Simulation summary

Formula & Space group & System & Theory & Harmonic average of the effective mass of holes over crystal directions [m_0] \\
\hline
ferroelectric LiNbO$_3$ & R3c & -2% uniaxial strain along [1-100] & DFT-LDA & 1.819 \\